First-principles data

InGaZnO4 (No. 10), Zn_Ga-Zn_Ga associate, Ga and Zn ordered in rows, charge 0, spin 1, about C2h symmetry, nucleus: Ga with 5 O at 1.86 to 2.20 Å, 3.8 Å from the atom with the most spin, mean of 4 alike by DD-PBE0 on HSE06 geometries (remark: the isotropic part lacks core polarization) -> isotropic hyperfine parameter a(⁶⁹Ga) -2.96 MHz, axial hyperfine coupling constant b of ⁶⁹Ga (with A∥ = a + 2b) 0.21 MHz